First-principles data

compound & symmetry & method & calculated energy band gap [eV] \\
\hline
AuKTe & P6_3/mmc, hexagonal & r2SCAN+rVV10 & 0.00 \\